We ran HSE06 on ordered MoGe0.5Si1.5 (Amm2, no. 38) and found that its density of states N(E) averaged over approximately E_F ± 0.2 eV is 0.054 states/eV per atom.
When Ni3Mo (P63/mmc, no. 194) is calculated with WC, the density of states N(E) averaged over approximately E_F ± 0.2 eV is 1.038 states/eV per atom.
When MgWF6 (Fm-3m) is calculated with rSCAN (remark: doubtful: the average over energy may be far from the value at the Fermi level itself, and can even change the other way), the density of states N(E) averaged over approximately E_F ± 0.2 eV is 1.817 states/eV per atom.
We ran AM05 on InAgLaSr (F-43m, no. 216) and found that its density of states N(E) averaged over approximately E_F ± 0.2 eV is 0.778 states/eV per atom and its ⟨v_F⟩ is 3.864 10⁵ m/s.
When Zn2CuMg (Cmmm, no. 65) is calculated with PBEsol (remark: doubtful: it relaxed to a cell whose proportions differ from the given one's by over 8%), the density of states N(E) averaged over approximately E_F ± 0.2 eV is 0.310 states/eV per atom, the ⟨v_F⟩ is 10.96 10⁵ m/s, the directionally averaged bare plasma frequency is 9.036 eV, the in-plane Drude plasma frequency is 9.270 eV, the unscreened plasma frequency along c is 8.550 eV and the mean ρ_0 × λ over crystal directions is 7.467 10⁻¹⁶ Ω m².
We ran MS1 on Al5Rh (P-62m, no. 189) and found that its density of states N(E) averaged over approximately E_F ± 0.2 eV is 0.543 states/eV per atom.
We ran HSE06 on ZrSi2CGe2 (Imm2, no. 44) (remark: doubtful) and found that its density of states N(E) averaged over approximately E_F ± 0.2 eV is 0.239 states/eV per atom.
We ran optB88-vdW on Al3Cu2Sr (P6/mmm, no. 191) and found that its density of states N(E) averaged over approximately E_F ± 0.2 eV is 0.317 states/eV per atom.